First-principles data

Task: estimate the GGA-PBEsol result for Ta5VCN2 [P3m1, no. 156].
Answer: resistivity at 300 K 27.6 μΩ cm

Q: What does r2SCAN meta-GGA give for CoZnSb (cobalt zinc antimonide) [F-43m, no. 216]?
A: The resistivity at 300 K is 13.3 μΩ cm.

Q: What does GGA-PBEsol give for HfTaC2 [R-3m]?
A: The resistivity at 300 K is 14.6 μΩ cm.

Q: What does r2SCAN meta-GGA give for VNb6In intermetallic [Pm-3, no. 200]?
A: The resistivity at 300 K is 73.0 μΩ cm.

Task: estimate the GGA-PBEsol result for TiWMoSi6 (titanium tungsten molybdenum silicide) [Fmm2, no. 42].
Answer: resistivity at 300 K 19.3 μΩ cm

Q: What does r2SCAN meta-GGA give for ordered WGe0.5Si1.5 [P4/nmm, no. 129]?
A: The resistivity at 300 K is 13.4 μΩ cm.

Task: estimate the GGA-PBEsol result for Ga2Al2N3P [P3m1, no. 156] (+2.4% uniaxial strain along [1-100], other dimensions held) (remark: doubtful).
Answer: resistivity at 300 K 31.7 μΩ cm

Task: estimate the r2SCAN meta-GGA result for SrMgAu2Ga2 [P-3m1].
Answer: resistivity at 300 K 13.7 μΩ cm

Task: estimate the GGA-PBEsol result for zirconium tin carbide MAX phase.
Answer: resistivity at 300 K 17.4 μΩ cm

Task: estimate the GGA-PBEsol result for V2CSn [R-3m, no. 166].
Answer: resistivity at 300 K 31.4 μΩ cm

Task: estimate the r2SCAN meta-GGA result for Cu2As (copper arsenide) [Fm-3m, no. 225] (on the lattice of Rh2As).
Answer: resistivity at 300 K 12.3 μΩ cm

Task: estimate the GGA-PBEsol result for LaGa6Si (lanthanum gallium silicide) [P4/mmm, no. 123].
Answer: resistivity at 300 K 21.2 μΩ cm